Computed values

According to GGA-PBE, Cr5B2Si (#140) has a formation energy per atom of -0.4 eV per atom.

According to GGA-PBE, Y2Sc3Al2InN8 (#25) (+5.4% shear strain between [100] and [010]) has an electron band mass of 0.33 m0.

At the PBE+D3(BJ) level, TiSiS2 (Pmm2) (+1.5% uniaxial strain along [100]) shows an atomic volume of 17 Å³ per atom.

At the GGA-PBE level, Zr2N2O (P1) (-4.5% uniaxial strain along [001]) (remark: doubtful) shows an electron band mass of 0.92 m0.

According to SevenNet-l3i5 (machine-learned potential), Al2PSb (R-3m) (remark: without LO-TO splitting) has a highest optical phonon frequency at Γ of 270 cm^-1.

According to GGA-PBE, Ti3VSi8 (Amm2) has a calculated electronic band gap of 0.0 eV.

According to GGA-PBE, NiSi2 (Fm-3m) (remark: without LO-TO splitting) has a highest optical phonon frequency at Γ of 312 cm^-1.

According to DFT-LDA, vacancy-ordered double perovskite Rb2PtCl6 has a calculated E_g^dir of 1.711 eV.